the monoanion [WO2(C6H6O7)(OH)]⁻ in water solution (distorted octahedral, singlet, ligand bound by 1 alcohol O and 2 carboxyl O, protonated at carboxyl O ×2; ligand, in any protonation state: citrate) was studied in ωB97M-V/SMD//B3LYP-D4 with no outer waters, where its IAO-derived charge on the tungsten atom equals 2.04 e, its intrinsic atomic orbital charge on the citrate ligand equals -1.12 e, its average partial charge on an oxo oxygen atom from intrinsic atomic orbital analysis equals -0.75 e, its hydroxo ligand charge q(OH) from IAO population analysis equals -0.42 e and its max q_IAO(H) equals 0.438 e.

Within ωB97M-V/SMD//B3LYP-D4 with no outer waters, [WOF3(OH)(H2O)] dissolved in water (S = 0 state in a distorted octahedral environment) is found to have an IAO-derived charge on the tungsten atom of 2.28 e, a ⟨q_IAO⟩ of the F ligands of -0.53 e, an IAO charge on the oxo ligand of -0.56 e, a hydroxo ligand charge q(OH) from IAO population analysis of -0.29 e, a q_IAO(H2O ligand) of 0.15 e and a max q_IAO(H) of 0.443 e.

[WO2(C2H4O2)(OH)2(H2O)] dissolved in water (distorted octahedral, singlet, ligand bound by 1 carboxyl O, protonated at carboxyl O; ligand, in any protonation state: acetate) was studied in ωB97M-V/SMD//B3LYP-D4 with no outer waters, where its IAO-derived charge on the tungsten atom equals 2.07 e, its intrinsic atomic orbital charge on the acetate ligand equals 0.05 e, its IAO charge per coordinated OH group (avg.) equals -0.42 e, its average partial charge on an oxo oxygen atom from intrinsic atomic orbital analysis equals -0.72 e, its q_IAO(H2O ligand) equals 0.15 e and its max q_IAO(H) equals 0.437 e.